DFT results

gaseous MoCl5(OSiMe3)⁻, doublet, anion of: pentachloro(trimethylsiloxo)molybdenum by ωB97X-D3(BJ) → Hirshfeld charge on Mo 0.69 e, least positive Hirshfeld charge at a single Cl center -0.31 e, maximum Hirshfeld partial charge among the Cl atoms -0.27 e, Hirshfeld charge on the trimethylsiloxide ligand -0.20 e, integrated spin density on the Mo atom (Hirshfeld partitioning) 0.81, lowest Hirshfeld spin population on a single Cl atom -0.01
conversion of adsorbed Mo(acac)3 into adsorbed Mo(acac)2 plus adsorbed acac on Mo(110) covered beforehand with 3.4 C2H5 per nm², 1.75 nm² cell, acac: acetylacetonate by rev-vdW-DF2 (remark: this method missed its lab check on clean surfaces' barriers; it binds differently on the clean surface) → ETS(covered) − ETS(clean), both relative to the gas phase 2.19 eV
a-InGaO (In:Ga = 1:1), In atom (bonded to 5 O and 1 H; to 6 O without the defect; 2.26 Å from the defect) at an O vacancy holding one H (charge +1; as H on metal; the missing O was bonded to 3 In and 1 Ga; nearest metals Ga at 1.9 Å, In at 2.3 Å, In at 2.6 Å, In at 2.7 Å and Ga at 3.6 Å) by r2SCAN (remark: such values missed their lab check, which had only other elements; a learned potential made the glass) → ¹¹⁵In nuclear quadrupole coupling constant (C_Q) 190 MHz, quadrupolar asymmetry 0.50
rutile SnO2 (P42/mnm), interstitial Pt, in the lowest form on its migration path by HSE06 (remark: not checked against measurements) → trace of the relaxation volume tensor for q = +2, EF at the VBM 15.0 Å^3, trace of the relaxation volume tensor for q = +2, EF at the CBM 32.7 Å^3
zinc blende InP, O atom occupying a P lattice site paired with an O atom occupying a P lattice site, charge +1, spin 1/2, about Cs symmetry, nucleus: In with 1 O at 2.43 Å and 2 P at 2.62 Å, with the most spin by PBEsol on HSE06 geometries (remark: this charge is never the stable one; the isotropic part lacks core polarization) → indium-115 isotropic HFC constant 3371 MHz, anisotropic ¹¹⁵In hyperfine interaction constant b (A∥ = a + 2b) 64.1 MHz
F_i in a-In-Zn-O (In:Zn = 2:1), -1 charge state, F as fluoride coordinated to one Zn (2.16 Å) and two In (2.25, 2.35 Å) by r2SCAN (remark: a learned potential made the glass) → highest harmonic vibrational frequency of the defect atoms (host fixed) 306 1/cm, net atomic charge of that F from Bader analysis -0.80 e
low-cristobalite SiO2(101) with 4.9 single silanol groups per square nanometre, reaction O-Fe(iPr-amd)* + H2O → O-Fe(OH)* + HiPr-amd (co-reactant's ligand exchange; following O-H* + Fe(iPr-amd)2 → O-Fe(iPr-amd)* + HiPr-amd; the grafted Fe is bonded to one O and one OH of the surface; iPr-amd = N,N'-diisopropylacetamidinato), surface cell area 1.63 nm² by rev-vdW-DF2//r2SCAN+rVV10 (remark: not checked against measurements) → ΔE_ads before reaction (negative if bound) -0.72 eV, reaction energy from separated reactants to separated products 0.57 eV, reaction energy from separated reactants to separated products, best site found 0.28 eV, reaction energy to the adsorbed product state, referenced to the separated reactants, before desorption -1.09 eV, ΔE_des of the gaseous product 1.66 eV
bare Ag(111), ordered monolayer of the phosphonic acid C11H25O3P (R-PO(OH)2 → RPO3H* + ½ H2, R = undecyl), 3.47 molecules per nm², 1 per cell by rev-vdW-DF2 (remark: this kind of calculation missed its lab check; such tilts were far too large) → tail tilt angle θ from the surface normal 52 degrees
wurtzite AlN (P63mc), Li on Al's site next to O on N's site, charge +1, spin 1, about Cs symmetry, nucleus: O with 3 Al at 1.87 to 1.88 Å and 1 Li at 1.94 Å, part of the defect, 3.45 Å from the atom with the most spin by DD-PBE0 on HSE06 geometries → ¹⁷O hyperfine coupling (Axx + Ayy + Azz)/3 0.33 MHz, electron–nuclear dipolar coupling constant T for ¹⁷O (A∥ = A_iso + 2T) 0.23 MHz, quadrupolar coupling constant χ of oxygen-17 2.44 MHz, Voronoi atomic spin population ρ 0.003 electrons
diamond-cubic Ge, Bi substitutional paired with a S substitutional, experimental lattice parameters, charge state -1, Cs symmetry by HSE06 → mean bond length d_S–Ge from the defect S to its 2 nearest Ge atoms (64-atom host supercell, 1×1×1 k-mesh) 2.274 Å
diamond:B (Fd-3m host, 3.12% B occupancy of the C sites, 5.5×10²¹ dopants per cm³), neutral dopants in a periodic supercell, undoped r2SCAN lattice parameters, without SOC by LAK on r2SCAN geometries (remark: not checked against measurements; the Fermi level is uncertain) → hole Fermi energy measured down from the top of the valence band 0.761 eV, EC − EF 5.362 eV
TiSi (Pnma), randomly placed Ti atoms on Si sites, 6.2 per 100 lattice sites, or 12% of the Si sites, begun with parallel moments by PBEsol (remark: relaxed without spin) → typical Si–Si nearest-neighbor distance 2.40 Å, typical nearest-neighbor distance from Si to Ti 2.53 Å, typical Ti–Ti nearest-neighbor distance 2.74 Å
N vacancy with added H near the Si3N4/Si(001) interface, in the amorphous Si3N4, 2.1 Å away from interface 1 by HSE06 (remark: one site in one model; shallow levels aren't counted; includes a wider rearrangement of the stack; the defect moves or rebonds away from this site) → thermodynamically stable charge state across the entire band gap of Si 0.00 e
Al3Ir (P6_3/mmc) by r2SCAN (remark: not checked against measurements) → ballistic conductance per cross-sectional area of the bulk crystal for [10-10] transport at 300 K 0.234 ×10¹⁵ S/m²
Rh_3/m-WO3(001) (clean surface), lowest-energy isomer identified, without surface reaction by PBEsol (remark: the same calculation in r2SCAN+rVV10 missed its lab check; the flat form isn't level) → Eb/n relative to isolated adatoms (positive = attractive) 0.34 eV, formation energy per atom with respect to bulk metal 2.42 eV, Eb = (E_slab + n E_atom − E_cluster/slab)/n 4.26 eV
ordered Ga0.875Al0.125As (F-43m), Co atom occupying a Ga lattice site, atomically ordered alloy, substitution at the 4a Wyckoff site, 4 neighbouring As atoms, average site–As distance 2.46 Å by r2SCAN with HSE06 band edges (remark: a further charge may be stable; this method missed its lab check) → highest stable charge q 0.00 e, lowest stable net charge -1 e